DFT results

DFT (r2SCAN) predicts that P substituting for O (3-fold site) in Pb3O4 (Pbam) (1 in 16) has a length of lattice vector a of 7.184 Å, a length of lattice vector b of 10.02 Å, a c of 3.500 Å, an average nearest-neighbor distance at the 3-coordinate dopant site of 2.635 Å and a relative change in volume per atom of 5.572 %.
DFT-LDA gives CuPtZr4 (P4/mmm, no. 123) an average DOS within approximately ±0.4 eV of the Fermi level of 0.744 states/eV per atom.